Simulation summary

## C<sub>17</sub>H<sub>11</sub>MnN<sub>5</sub>S<sub>2</sub> in #15
r²SCAN+rVV10 results
energy separation to the next valence band of the same spin: 0.00 eV
E<sub>VBM</sub> − E<sub>VBM</sub>(opposite spin): 1.14 eV

## CmAlH<sub>6</sub> in #166
r2SCAN meta-GGA results
energy separation to the next valence band of the same spin: 0.06 eV

## Y<sub>3</sub>NiAlS<sub>7</sub> in #173
r2SCAN meta-GGA results
energy separation to the next valence band of the same spin: 0.00 eV

## Sr<sub>3</sub>NbV<sub>2</sub>O<sub>9</sub> in #3
r²SCAN+U results
energy separation to the next valence band of the same spin: 0.00 eV